B substituting for Si at the coincidence interface of C54 TiSi2(001) with bcc Ta(110), one solute atom per 1.18 nm², matched at 6:15 surface cells, rotated by 10.7°, Ta strained by 1.6% and 0.2%, with a the shortest axis and c the longest
functional: RPBE
remark: the same calculation in r2SCAN missed its lab check; an idealized interface, with no sites tried inside the Ta; may depend strongly on the coverage; the conductor would break within itself first
solute-induced change in the work of separation per solute atom in the Rice-Wang model, solute on the TiSi2 side after fracture (negative = embrittling): -0.26 eV

W substituting for Ti at the coherent interface of C54 TiSi2(001) with O-terminated α-quartz SiO2(0001), one solute atom per 0.59 nm², matched at 1:1 surface cells, rotated by 0.1°, SiO2 strained by -2.9% and -3.4%, with a the shortest axis and c the longest
functional: RPBE
remark: the same calculation in r2SCAN missed its lab check; an idealized interface, with no sites tried inside the SiO2; the conductor would break within itself first; the fracture surfaces are metastable; the bare oxygen-rich face may have a lower form
solute-induced change in the work of separation per solute atom in the Rice-Wang model, solute on the TiSi2 side after fracture (negative = embrittling): -0.24 eV

H at the coincidence interface of Cu(111) with β-Si3N4(0001), one solute atom per 0.50 nm², matched at 9:1 surface cells, rotated by 0°, Si3N4 strained by -0.3% and -0.3%
functional: RPBE
remark: the same calculation in r2SCAN missed its lab check; an idealized interface, with no sites tried inside the Si3N4; the conductor would break within itself first; the fracture surfaces are metastable; holds only for this coverage, as the guest rebuilds the face; includes a transfer of charge that parted faces wouldn't have
solute-induced change in the work of separation per solute atom in the Rice-Wang model, solute on the Si3N4 side after fracture (negative = embrittling): -1.11 eV

Sc solute at the Σ11 (332)/[1-10] symmetrical tilt grain boundary of bcc Mo, one segregated atom for every 0.93 nm² of boundary
functional: r²SCAN
remark: only its sign was checked against measurements
Rice-Wang embrittlement energy per solute atom, signed negative for embrittlers and positive for cohesion enhancers, solute not redistributed after cleavage: -0.38 eV
segregation-induced change in ideal work of fracture per unit area, solute staying at its as-cleaved site: -0.07 J/m2

Mg at the (10-13)[1-210] symmetric tilt grain boundary in hcp Ru, one solute atom per 0.67 nm²
functional: r²SCAN
remark: only its sign was checked against measurements; the host has moments that may be an artifact
effect of solute on work of separation, per solute atom, Rice-Wang (positive = cohesion-enhancing, negative = embrittling), ground-state solute site on either fracture surface: -1.48 eV
change in work of separation per area, solute in the most favourable surface site on either side of the fracture: -0.36 J/m2

Mg substituting for Si at the (113) twin boundary in C54 TiSi2, one solute atom per 0.72 nm², with a the shortest axis and c the longest
functional: r²SCAN
remark: not checked against measurements; the fracture surfaces are metastable
effect of solute on work of separation, per solute atom, Rice-Wang (positive = cohesion-enhancing, negative = embrittling), ground-state solute site on either fracture surface: -0.48 eV
change in work of separation per area, solute in the most favourable surface site on either side of the fracture: -0.11 J/m2
surface segregation energy from a substitutional site in bulk TiSi2, solute at its most stable site on either fracture surface (negative if bound): -2.10 eV

Co substituting for Cu at the coincidence interface of Al-terminated θ-CuAl2(001) with Ti(0001), 1 solute per 1.08 nm², 3:15 surface unit cell match, twist angle 15°, Ti strain 0.1% and -3.6%
functional: GGA-PBEsol
remark: the same calculation in r2SCAN missed its lab check; an idealized interface, with no sites tried inside the Ti; the partner has distorted; the interface was relaxed in a higher electronic state; the conductor would break within itself first; the fracture surfaces are metastable
solute-induced change in the work of separation per solute atom in the Rice-Wang model, solute on the CuAl2 side after fracture (negative = embrittling): -0.17 eV

P at the coincidence interface of Ir(111) with β-Si3N4(0001), one solute atom per 1.60 nm², matched at 25:3 surface cells, rotated by 30°, Si3N4 strained by 3.2% and 3.2%
functional: RPBE
remark: the same calculation in r2SCAN missed its lab check; an idealized interface, with no sites tried inside the Si3N4; the fracture surfaces are metastable; includes a transfer of charge that parted faces wouldn't have
solute-induced change in the work of separation per solute atom in the Rice-Wang model, solute on the Si3N4 side after fracture (negative = embrittling): 0.68 eV

boron substituting for silicon at the Σ3 (111)[1-10] symmetric tilt grain boundary in fluorite NiSi2, one segregated atom for every 0.88 nm² of boundary
functional: r²SCAN
remark: not checked against measurements
Rice-Wang embrittlement energy per solute atom, signed negative for embrittlers and positive for cohesion enhancers, solute not redistributed after cleavage: -0.08 eV
segregation-induced change in ideal work of fracture per unit area, solute staying at its as-cleaved site: -0.01 J/m2
energy to transfer the solute from a substitutional site in bulk NiSi2 to the free-surface site where cleavage leaves it: -0.04 eV

Zr-segregated Cu(111)/Ti(0001) coincidence interface, 1 solute per 0.66 nm², 4:3 surface unit cell match, twist angle 30°, Ti strain -0.6% and -0.6%
functional: RPBE
remark: the same calculation in r2SCAN missed its lab check; an idealized interface, with no sites tried inside the Ti; the conductor would break within itself first
Rice-Wang ΔW_sep per solute, solute retained on the cleaved Cu surface (< 0 embrittling): 0.15 eV

Cl on the Si site at the tetragonal MoSi2(110)/TiN(001) coincidence interface, solute coverage 1 atom per 1.06 nm², 6:12 coincidence cell, 1.7° rotation, TiN strained 2.7% and -3.8%
functional: RPBE
remark: the same calculation in r2SCAN missed its lab check; an idealized interface, with no sites tried inside the TiN
solute-induced change in the work of separation per solute atom in the Rice-Wang model, solute on the TiN side after fracture (negative = embrittling): -2.63 eV

Mo substituting for Si at the (114)[1-10] symmetric tilt grain boundary in C11b WSi2, one solute atom per 0.82 nm²
functional: RPBE
remark: not checked against measurements; the fracture surfaces are metastable
effect of solute on work of separation, per solute atom, Rice-Wang (positive = cohesion-enhancing, negative = embrittling), ground-state solute site on either fracture surface: 0.25 eV

Ga solute at the Σ13 (320)/[001] symmetrical tilt grain boundary of fcc Cu, one segregated atom for every 0.69 nm² of boundary
functional: r²SCAN
remark: only its sign was checked against measurements
effect of solute on work of separation, per solute atom, Rice-Wang (positive = cohesion-enhancing, negative = embrittling), ground-state solute site on either fracture surface: -0.31 eV
change in work of separation per area, solute in the most favourable surface site on either side of the fracture: -0.07 J/m2

Ge substituting for Al at the Σ5 (310)[001] symmetric tilt grain boundary in CsCl-type RhAl, one solute atom per 0.84 nm²
functional: RPBE
remark: not checked against measurements
effect of solute on work of separation, per solute atom, Rice-Wang (positive = cohesion-enhancing, negative = embrittling), ground-state solute site on either fracture surface: -0.95 eV

Cl at the coincidence boundary between Ru (0001) and hexagonal wurtzite AlN (000-1) terminated by N, solute coverage 1 atom per 0.76 nm², 4:3 coincidence cell, 30° rotation, AlN strained 0.5% and 0.5%
functional: RPBE
remark: the same calculation in r2SCAN missed its lab check; an idealized interface, with no sites tried inside the AlN; includes a transfer of charge that parted faces wouldn't have
solute-induced change in the work of separation per solute atom in the Rice-Wang model, solute on the AlN side after fracture (negative = embrittling): -3.05 eV

substitutional Mn on Si sites at the (101) twin boundary of MnP-type NiSi, one segregated atom for every 1.01 nm² of boundary
functional: GGA-PBEsol
remark: not checked against measurements; the fracture surfaces are metastable
effect of solute on work of separation, per solute atom, Rice-Wang (positive = cohesion-enhancing, negative = embrittling), ground-state solute site on either fracture surface: 0.20 eV